Calculations on Cu2Ni3Sn2 (C2/m) (-0.75% biaxial strain in the (001) plane) with r2SCAN yield a distance from tin to the furthest atom in its first coordination sphere of 2.598 Å and a strain perpendicular to the (001) plane of 0.805 %. With PBEsol, we obtain for ScSrBaSbO6 (R3, No. 146) an average volume per atom of 13.4 Å³ per atom. With rev-vdW-DF2, we obtain for NiInCu2F8 (Cmmm, No. 65) an average volume per atom of 12.8 Å³ per atom. With r2SCAN, we obtain for La3Au2 (I4/mmm) a formation energy of -0.67 eV atom⁻¹. Calculations on RhRu4 (I4/m, No. 87) with optPBE-vdW yield an electronic density of states near the Fermi level (within about 0.2 eV) of 1.056 states/eV per atom. Calculations on Sn2Hg2AsSb3 (C2, No. 5) with PET-OMAD-S (machine-learned potential) yield a Hill shear modulus of 18.42 GPa, a VRH-averaged elastic modulus E of 48.57 GPa, a ν (Hill average) of 0.319, a polycrystalline longitudinal sound velocity of 3.171 km s⁻¹, a shear sound speed (polycrystalline) of 1.636 km s⁻¹ and a Debye temperature derived from elastic moduli of 170.8 K. With r²SCAN+rVV10, we obtain for Sn4CuNi2Co (P3m1, No. 156) a calculated E_g of 0.00 eV. With r²SCAN+rVV10, we obtain for FeV3N (Cmcm, No. 63) (remark: doubtful: it includes the strain energy of another functional's geometry) a formation energy of -0.59 eV atom⁻¹.